Simulation summary

An O atom (bonded to C, and to Hf of the surface) of intact adsorbed acetylacetone (enol) on hydroxylated m-HfO2(001) slab with 7.6 bridge-bonded OH per nm² of surface (0.95 nm⁻² coverage) was studied in r2SCAN+rVV10 (remark: at best metastable, as a reacted form is lower), where its d_O-C equals 1.27 Å, its O(adsorbate)-Hf(surface) bond distance equals 2.29 Å and its Δz above the uppermost heavy atom of the adsorbate-free surface equals 0.9 Å.